First-principles data

Task: estimate the r²SCAN result for TiUO4 (P2/c).
Answer: V_avg (vs. Li, lower cutoff 0.05 V) 0.38 V, gravimetric Li capacity (0.05 V lower cut-off) 587 mAh/g and volume change on Li uptake down to 0.05 V 76 %

Task: estimate the r²SCAN result for CsRhPtAs2 (I-4m2).
Answer: formation energy -0.59 eV per atom

Task: estimate the PBEsol+DMFT at 600 K with a fixed double counting, paramagnetic result for Ti2BaAs2O (P4/mmm).
Answer: DMFT bandgap E_g in the PM phase 0.0 eV, effective mass enhancement from dynamical mean-field theory 1.3, γ_DMFT per f.u. 10.3 mJ/(mol K²), maximum instantaneous local moment along a single axis (DMFT) 1.51 μ_B and maximum persistent local magnetic moment along one axis in the paramagnetic state (DMFT) 0.3 μ_B

Q: What does r2SCAN+rVV10 give for hexagonal SrNiO3 (P63/mmc)?
A: The density is 5.52 g/cm^3, the ΔE vs. competing phases is 15 meV per atom and the E_coh is 5.08 eV per atom.